With PBEsol, we obtain for the band of the skeletal bend at N bonded to two C and two Ru (mixed with the symmetric Ru-N stretch of N bonded to two C and two Ru; the higher in wavenumber of 2 such; one mode per cell) at the reacting site after the step Hf(NMe2)4 → Hf(NMe2)3* + NMe2* on Ru(0001), with a quarter layer of O in hcp hollows (2×2) (1.0 nm² cell) (remark: such values missed their lab check in r2SCAN+rVV10; the product may have lower forms) a harmonic vibrational wavenumber ν̃ of 540 cm^-1.
Calculations on a loss peak (mostly the O-H stretch of hydrogen-bonded OH bonded to Si; the lower in wavenumber of 2 such) in the infrared difference spectrum (after less before, reacting groups only, field normal to the surface, 20 cm-1 line width) of the step Ta-O-H* + HfCl4 → Ta-O-HfCl3* + HCl (earlier: TaCl5 binds at O-H and loses Cl as HCl, then H2O replaces the grafted group's Cl with OH, releasing HCl (four times)) on hydroxylated α-cristobalite SiO2(101) (single silanols, 4.9 OH/nm²) (in-plane cell area of 1.6 nm²) with r2SCAN+rVV10 (remark: such values missed their lab check in r2SCAN+rVV10; the product may have lower forms) yield a harmonic vibrational wavenumber ν̃ of 3094 cm^-1.
Calculations on the band of the Hf-O stretch of OH bonded to Hf (3 modes per cell) on hydroxylated (-111)-oriented monoclinic HfO2 surface with 2.3 × 10¹⁴ terminal and 2.3 × 10¹⁴ bridging OH per cm² (in-plane cell area of 1.3 nm²) with r2SCAN+rVV10 (remark: such values missed their lab check in r2SCAN+rVV10) yield an ω_harm (intensity-weighted mean) of 542 cm^-1.
With RPBE at r2SCAN's lattice, we obtain for a nearest-neighbor N(As)–Va(As) pair in gallium arsenide (charge +3, Cs symmetry, local vibrational mode: the 2nd highest of 3) a harmonic frequency calculated in the 64-atom host supercell with one k-point of 453 cm^-1.
Calculations on the band of the antisymmetric Mo-F stretch of F bonded to Ir and Mo (one mode per cell) at the reacting site after the step MoF6 → MoF5* + F* on bare Ir(111) surface (in-plane cell area of 1.0 nm²) with PBEsol (remark: such values missed their lab check in r2SCAN+rVV10; the product may have lower forms) yield a harmonic vibrational wavenumber ν̃ of 334 cm^-1.
With rev-vdW-DF2, we obtain for the band of the antisymmetric C-H stretch of CH2 bonded to C and N (mixed with the C-H stretch of CH3 bonded to N; 2 modes per cell) at the reacting site after the step N-Hf(NH2)(NEtMe)2* + NH3 → N-Hf(NH2)2(NEtMe)* + HNEtMe (earlier: Hf(NEtMe)4 binds at N-H and loses NEtMe as HNEtMe, then NH3 replaces the grafted group's NEtMe with NH2, releasing HNEtMe) on (0001) face of beta-Si3N4 carrying 6.0 NH2 sites and 6.0 NH sites per nm² (in-plane cell area of 1.5 nm²) (remark: such values missed their lab check in r2SCAN+rVV10; the product may have lower forms) an ω_harm (intensity-weighted mean) of 2818 cm^-1.
With r2SCAN, we obtain for a nearest-neighbor B(Ga)–Mn(Ga) pair in gallium nitride (charge -1, C1 symmetry, local vibrational mode: the 7th highest of 7, in a phonon gap) (remark: its lab check passed, but had no case like this) an ω_harm of 440 cm^-1 and a harmonic vibrational frequency with the defect's ¹¹B replaced by ¹⁰B of 444 cm^-1.
With r2SCAN+rVV10, we obtain for the band of the rock of CH2 bonded to C and N (mixed with the rock of CH3 bonded to C; 6 modes per cell) at the reacting site after the step Si-H* + Hf(NEt2)4 → Si-Hf(NEt2)3* + HNEt2 on Si(100)-(2×1), with one H on each dimer atom (1.2 nm² cell) (remark: the product may have lower forms) an ω_harm (intensity-weighted mean) of 790 cm^-1 and a vibrational wavenumber in the harmonic approximation with hydrogen exchanged for deuterium of 589 cm^-1.
With PBEsol, we obtain for the band of the Al-O stretch of O bonded to Al, C and two Mo (mixed with the skeletal bend at O bonded to Al, C and two Mo; skeletal bend at Mo bonded to Al, 10 Mo and O; the higher in wavenumber of 2 such; one mode per cell) at the reacting site after the step AlMe2(OiPr) → AlMe(OiPr)* + Me* on bare Mo(110) (1.1 nm² cell) (remark: such values missed their lab check in r2SCAN+rVV10; the product may have lower forms) a harmonic vibrational wavenumber ν̃ of 471 cm^-1.
With rev-vdW-DF2, we obtain for the band of the rock of CH3 bonded to Al (the lower in wavenumber of 2 such; 2 modes per cell) at the reacting site before the step O-H* + O-AlMe2* → (O)2AlMe* + CH4 (earlier: AlMe3 monomer binds at O-H and loses Me as CH4) on amorphous InGaZnO4 with 6.9 OH per nm² (1.2 nm² cell) (remark: such values missed their lab check in r2SCAN+rVV10; one small patch, and a learned potential made the glass) an ω_harm (intensity-weighted mean) of 584 cm^-1.
Calculations on a nearest-neighbor Ga(Si)–P(Ge) pair in zinc blende Si0.5Ge0.5 [#216] (an ordered alloy, charge 0, C3v symmetry, local vibrational mode: the highest of 4, 2-fold degenerate) with RPBE at r2SCAN's lattice yield a harmonic frequency calculated in the 64-atom host supercell with one k-point of 432 cm^-1.
With r2SCAN+rVV10, we obtain for the band of the antisymmetric Hf-N stretch of N bonded to two C and Hf (mixed with the rock of CH3 bonded to N; symmetric N-C stretch of CH3 bonded to N; one mode per cell) at the reacting site after the step O-H* + Hf(NMe2)4 → O-Hf(NMe2)3* + HNMe2 on (OH + H)/Ge(100)-(2×1) with one pair on every dimer and all pairs oriented alike along the row (in-plane cell area of 1.3 nm²) (remark: the product may have lower forms) a harmonic vibrational wavenumber ν̃ of 544 cm^-1 and a vibrational wavenumber in the harmonic approximation with hydrogen exchanged for deuterium of 483 cm^-1.
Calculations on the band of the Mo-F stretch of F bonded to Al and Mo (the 2nd highest in wavenumber of 3 such; one mode per cell) at the reacting site after the step MoF6 → MoF5* + F* on bare Al(111) (1.1 nm² cell) with PBEsol (remark: such values missed their lab check in r2SCAN+rVV10; the product may have lower forms) yield a harmonic vibrational wavenumber ν̃ of 361 cm^-1.
With rev-vdW-DF2, we obtain for the band of the Al-O stretch of O bonded to two Al and Hf (one mode per cell) at the reacting site after the step HfCl4 → HfCl3* + Cl* on pristine α-Al2O3(0001) (in-plane cell area of 1.4 nm²) (remark: such values missed their lab check in r2SCAN+rVV10; other bonds also changed, which the equation doesn't show; the product may have lower forms; less sure, as it couples to atoms that were held) a harmonic vibrational wavenumber ν̃ of 720 cm^-1.
Calculations on the band of the rock of CH3 bonded to Si (mixed with the antisymmetric Si-C stretch of CH3 bonded to Si; the 3rd highest in wavenumber of 3 such; 3 modes per cell) at the reacting site after the step SiMe3(NMe2) → SiMe3* + NMe2* on W(110)-(2×1)-O surface, 0.5 ML O in threefold hollows (in-plane cell area of 1.1 nm²) with r2SCAN+rVV10 (remark: such values missed their lab check in r2SCAN+rVV10; the product may have lower forms) yield an ω_harm (intensity-weighted mean) of 675 cm^-1 and a vibrational wavenumber in the harmonic approximation with hydrogen exchanged for deuterium of 531 cm^-1.